Computed values

Sn3GeO4 in C2/m; rev-vdW-DF2; directional harmonic mean hole mass ⟨1/mh*⟩⁻¹ 2.012 m₀
Mo₂W₂SSe₇ in P3m1, -0.8% biaxial strain in the (0001) plane; PBE+D3(BJ); V/N 19.2 Å3/atom
Ir2AlSi2 in P-3m1; MACE-MPA-0 (machine-learned potential) (remark: without LO-TO splitting); highest optical phonon frequency at Γ 370 cm⁻¹
Ni₂PClBr₂, sheet, -1.5% uniaxial strain in its plane, at right angles to a shortest lattice vector; GGA-PBEsol (remark: doubtful); work function φ 5.52 eV
MoNbMn₂O₈ in Pm; PET-OMat-S (machine-learned potential) (remark: without LO-TO splitting); highest optical phonon frequency at Γ 738 cm⁻¹
GeSiO4 in Cmmm, +2% biaxial strain in the (001) plane; GGA-PBEsol; distance from silicon to the furthest atom in its first coordination sphere 1.846 Å; relative change in the (001) interplanar spacing -1.060 %
Bi₈AuPd in C222; GGA-PBEsol; V/N 28.3 Å3/atom
Na2LiSc3S6 in P2/m; PET-MAD-S 1.6 (machine-learned potential); frequency of the lowest Γ-point optical mode (negative values denote imaginary frequencies) 118.6 cm⁻¹
ordered HgTe₀.₅S₀.₅ in P4̄m2, on the lattice of Cd2TeS; AM05; calculated E_gap 0.00 eV
CuFe in P-6m2, -2% biaxial strain in the (10-10) plane; GGA-PBEsol; c lattice constant 4.146 Å; density ρ 9.001 g/cm3; mean nearest-neighbor separation 2.424 Å; minimum first-shell coordination distance d_min of Cu 2.424 Å; distance from copper to the furthest atom in its first coordination sphere 2.525 Å; relative change in the (101̄0) interplanar spacing 2.355 %
Co₇Nb₆ μ phase, +2% biaxial strain in the (0001) plane; PET-OMat-S (machine-learned potential); energy difference ΔE with respect to the unstrained lattice 11.64 meV per atom; direction-averaged in-plane stress σip (positive for tension) 6.405 GPa
SnCoAu₂ in Fm3̄m; r²SCAN; calculated E_gap 0.00 eV
Ga₄FeMnO₈ in F4̄3m, at 9 GPa; revTPSS (remark: doubtful); DOS near EF (about ±0.4 eV) 0.657 states/eV per atom
Hf2ZrSnO8 in Pm; GGA-PBEsol; density ρ 8.346 g/cm3; mean nearest-neighbor separation 2.049 Å; unit-cell parameter a 5.417 Å; lattice parameter b 3.449 Å; c lattice constant 7.589 Å; angle β between the conventional lattice vectors a and c 102.8 °
WAlGaO₆ in P4̄2₁m; HSE06@PBE; calculated E_gap 3.23 eV
AgLaO₃ in R3̄c, started as R-3c; r²SCAN; unit-cell parameter a 5.879 Å; c lattice constant 13.50 Å; density ρ 7.268 g/cm3; mean nearest-neighbor separation 2.165 Å; shortest interatomic distance involving Ag 2.112 Å